Calculated properties

1. ZrSnS4 (space group P2/m, No. 10), free-standing 2D crystal, 2-layer: DFT-LDA energy of cleavage 0.32 J m-2
2. InGaSeTe (space group R3m, No. 160), free-standing 2D crystal, 2-layer: r2SCAN+D3(BJ) energy of cleavage 0.27 J m-2